Computed values

Formula & Space group & System & Functional & Calculated energy band gap [eV] & experimental value \\
\hline
NaLaAu4O8 & I-4 & - & HSE06@PBE & 3.23 & - \\
chromium sulfide (Cr3S4) & - & two-dimensional structure, on the lattice of Cr3Se4 & LDA & 0.00 & - \\
Ge2N8SiSn3 & Pm & - & revTPSS & 0.87 & - \\
W3TeO12 & Pmm2 & - & PBE0 & 3.43 & - \\
LiOH (lithium hydroxide) & P4/nmm & -2% biaxial strain in the (001) plane & LDA & 4.34 & - \\
C2HfO8Zr & I-4m2 & - & PBE & 4.35 & - \\
Au9HgSn2 & C2 & +2% biaxial strain in the (001) plane & LDA & 0.00 & - \\
VFe2Be intermetallic & Fm-3m & - & LDA & 0.00 & - \\
tin tungsten oxide (SnWO5) & I4mm & - & HSE06@PBE & 4.03 & - \\
gold aluminum iodide (AuAlI4) & R-3m & - & r²SCAN+D3(BJ) & 0.00 & - \\
c-boron phosphide & - & +1.5% biaxial strain in the (001) plane & HSE06 & 1.73 & unstrained BP (F-43m): band gap = 2.0 eV (298 K) \\
Mg3Cd2O5 & I4/mmm & +1.2% biaxial strain in the (100) plane & PBEsol & 0.71 & - \\